Simulation summary

[r2SCAN+rVV10] bare (10-10) surface of wurtzite ZnO, reaction SiMe3(NMe2) → SiMe3* + NMe2* (dissociative adsorption), 1.34 nm² simulation cell (remark: this method missed its lab check on barriers; a structure isn't fully relaxed; charge probably enters the slab's conduction band, so it's sensitive to the k-mesh and method): reverse activation barrier E_a(rev) = 0.45 eV
[HSE06 on r2SCAN geometries] amorphous InGaZnO4 of low density (5.24 g/cm³), O atom (bonded to 1 In, 1 Ga and 1 Zn; 2.84 Å from the defect) at an O vacancy holding one H (charge +1; as H on metal; the missing O was bonded to 1 In, 1 Ga and 1 Zn; nearest metals Ga at 1.5 Å, Zn at 2.4 Å, In at 3.3 Å, Zn at 3.4 Å and Zn at 3.4 Å) (remark: such values missed their lab check; a learned potential made the glass): oxygen-17 quadrupolar coupling C_Q = 5.74 MHz
[ωB97X-D3(BJ)] gaseous AlMe(OtBu)⁺, singlet, cation of: (tert-butoxo)(methyl)aluminium: stockholder (Hirshfeld) charge on Al = 0.97 e, Hirshfeld partial charge on the methyl (Me) ligand = 0.05 e, Hirshfeld charge on the tert-butoxide ligand = -0.02 e
[HISS] interstitial H near the interface of pseudomorphic Al0.25Ga0.75N on GaN(0001), 2.5 Å into the Al0.25Ga0.75N from interface 1, the Ga face, (0001), of GaN against Al0.25Ga0.75N, bonded to 1 Ga + 1 N at charge +1, bonded to 1 Al + 2 Ga at charge -1 (remark: one site in one model; shallow levels aren't counted; its depth differs with its charge): lowest-energy charge state with the Fermi level at the GaN valence band edge = 1 e, q(E_F = E_CBM), GaN = -1 e
[DD-RSH-CAM] cubic BAs (F-43m), H on As's site: no-phonon line energy for hole trapping by the defect in charge state -1 = 1.10 eV, reorganization energy for hole capture by the q = -1 defect = 0.11 eV, mean phonon energy of the q → q + 1 hole-capture transition with q = -1 = 63 meV, lower bound on the electron–phonon coupling strength (Huang–Rhys S) for hole capture at defect charge -1 = 1.8, classical hole capture barrier (q = -1) = 2.15 eV, PL peak position for radiative hole capture by the -1 charge state = 0.99 eV
[HSE06 on r2SCAN geometries] amorphous In-Ga-Zn-O (In:Ga:Zn = 2:1:1), In atom (neighbours O at 2.11, 2.12, 2.14 and 2.16 Å; nearest metal Zn at 2.84 Å; 1.92 Å from the defect) with the most spin in its sphere at an O vacancy (charge +1; the missing O was bonded to 3 In and 1 Zn; nearest metals In at 1.9 Å, Zn at 2.2 Å, In at 2.3 Å, In at 2.4 Å and Ga at 3.3 Å) (remark: a learned potential made the glass; this form is never the stable one in HSE06): s contribution to the local spin moment in the PAW sphere = 0.106 electrons, p spin population ρ_p inside the atom's PAW sphere = 0.071 electrons, n_d↑ − n_d↓ in the atom's PAW sphere = 0.010 electrons
[ωB97M-V/SMD//B3LYP-D4] Si–Si bond cleavage in the silicon cluster model SiH2(SiH3)-SiH3 by aqueous HO2⁻ with the O–O bond left intact, associative pathway, 3 additional explicit waters, etchant concentration 1 mol/L (remark: this method missed its lab check; rough, as its top isn't a saddle): electronic part (gas phase) of the Gibbs activation barrier at 25 °C = -48.7 kJ mol⁻¹, implicit solvation term in ΔG‡ (25 °C) = 60.3 kJ mol⁻¹, zero-point energy contribution to the Gibbs free energy of activation at 25 °C = 2.6 kJ mol⁻¹, finite-temperature enthalpy correction to the Gibbs free energy barrier (without ZPVE) at 25 °C = 1.7 kJ mol⁻¹, ΔG‡ − ΔH‡ at 25 °C (entropic term, −TΔS‡) = 46.3 kJ mol⁻¹
[B2GP-PLYP-D3(BJ)//ωB97X-D3(BJ)] reaction InF(g) → In(g) + F(g) (remark: not checked against measurements): BDE at 0 K = 5.35 eV